Computed values

Task: estimate the CAM-B3LYP result for VCsAs2O7 (C2, No. 5) (+3% (010) biaxial strain).
Answer: net magnetization 0.18 μB per atom

Q: What does optB88-vdW give for IrRb4S4 (C2/m, No. 12) (lattice parameters set to Cs4IrS4 values)?
A: The net magnetization is 0.33 μB per atom.

Task: estimate the AM05 result for Ni2FeTa (P4/mmm, No. 123).
Answer: net magnetization 0.20 μB per atom

Q: What does AM05 give for lanthanum orthoferrite (Pm-3m, No. 221)?
A: The net magnetization is 0.54 μB per atom.
Measurements on LaFeO3 (orthorhombic perovskite, Pnma) find a saturation moment per atom of 0.0088 μB (single crystal, in a saturating field, weak ferromagnetic moment of canted antiferromagnet, bulk).